At the HSE06 level, ordered KCaP0.5As0.5 (No. 99) shows a theoretical widest gap near the Fermi level of 2.232 eV and a theoretical gap between filled and empty levels of 2.232 eV.

At the HSE06 level, a neutral Ga antisite on the In site in ordered Sc0.4In0.2Ga0.4N (No. 166) (40 atoms/cell) shows a theoretical widest gap near the Fermi level of 2.065 eV and a theoretical gap between filled and empty levels of 2.065 eV.